Computed values

Calculations on Ga$_5$N$_3$O$_3$ (space group Pmm2, orthorhombic) with SevenNet-l3i5 (machine-learned potential) (remark: without LO-TO splitting) yield a top optical phonon of 810 cm⁻¹.
Calculations on In$_3$TiSn$_2$O$_6$ (space group C2/m, monoclinic) (ordered C2/m structure with 56% unlike-atom pairs) with DFT (PBEsol) yield an energy of formation of -1.41 eV per atom.
Calculations on GaBiSe$_2$Te (space group P3m1, trigonal) (+0.8% isotropic strain within the (0001) plane) with rev-vdW-DF2 yield a density of states within about 0.2 eV of the Fermi level of 0.096 states/eV per atom.
Calculations on Nb$_3$CrAl$_2$Ge$_2$ (space group P3m1, trigonal) with DFT (PBEsol) (remark: not the ground state) yield a density of 6.907 g/cm³, a mean distance to the nearest neighbour of 2.708 Å, a lattice constant a of 2.903 Å, a lattice constant c of 17.45 Å and a mean distance from the Ge site to its 6 nearest neighbours of 2.730 Å.
With HSE06 hybrid DFT, we obtain for Ga$_2$AlNAs$_2$ (space group P$\bar{3}$m1, trigonal) (remark: doubtful: it includes the strain energy of another functional's geometry) an energy of formation of 0.14 eV per atom.
With DFT (PBEsol), we obtain for Pt$_7$Si (space group Fm$\bar{3}$m, cubic) a density of states within about 0.2 eV of the Fermi level of 1.057 states/eV per atom, a shear modulus (Hill average) of 61.35 GPa, a Young's modulus (Hill average) of 171.1 GPa, an elastic constant C11 of 339.9 GPa, an elastic constant C12 of 235.6 GPa and an elastic constant C44 of 68.39 GPa.
With DFT (PBEsol), we obtain for Fe$_3$Rh$_2$ (space group P4/mmm, tetragonal) a density of 9.772 g/cm³, a mean distance to the nearest neighbour of 2.532 Å, a lattice constant a of 2.930 Å, a lattice constant c of 14.78 Å and a mean distance from the Rh site to its 12 nearest neighbours of 2.684 Å.
Calculations on SnSi4 (space group I41/amd) with PET-MAD-S 1.6 (machine-learned potential) yield a volume of 22.8 Å³ per atom.
With rev-vdW-DF2, we obtain for Na$_2$Bi$_2$O$_2$SSe (space group P4mm, tetragonal) a volume of 19.3 Å³ per atom.
With HSE06 hybrid DFT, we obtain for K$_4$Ag$_3$AuZr$_2$S$_8$ (space group C2, monoclinic) (uniaxial strain ε = +0.8% along [001]) a mean electron mass of 0.39 electron masses.
Calculations on W$_2$Ir$_6$SiGe$_3$ (space group I4mm, tetragonal) with DFT-LDA (remark: doubtful: it includes the strain energy of another functional's geometry) yield an energy of formation of -0.16 eV per atom.
Calculations on ZrBr$_2$Cl (space group Amm2, orthorhombic) with rev-vdW-DF2 yield a density of states within about 0.2 eV of the Fermi level of 0.433 states/eV per atom.
With SCAN, we obtain for Pd2NiGa (space group P4/mmm) a volume of 13.4 Å³ per atom.
Calculations on MgHgTe2 (space group Aem2) with DD-r2SCANH yield a theoretical band gap of 1.58 eV.
With PBEsol+SOC, we obtain for FeCo$_2$Pt (space group P4/mmm, tetragonal) a theoretical band gap of 0.00 eV.
Calculations on Sr2LaNbO6 (space group C2/m) with DFT (PBEsol) yield a hole mass (harmonic mean over directions) of 3.279 m_e.